AlB$_7$P$_8$ (Pmm2) by r2SCAN+D4 -> hole conductivity effective mass (directional harmonic mean) 0.439 m_e
MgCdZn$_6$S$_8$ (P-42m) by PBE -> hole conductivity effective mass (directional harmonic mean) 0.405 m_e, Voigt–Reuss–Hill shear modulus 28.23 GPa, VRH-averaged elastic modulus E 74.09 GPa, elastic stiffness coefficient c$_{11}$ 89.50 GPa, elastic stiffness coefficient c$_{12}$ 54.15 GPa